Simulation summary

TiTaW in Imma, orthorhombic, uniaxial strain ∥ [001]: -1.2% by DFT (PBEsol) → largest Ta–ligand distance in the first coordination shell 3.208 angstrom, average strain perpendicular to the loading direction 0.427 %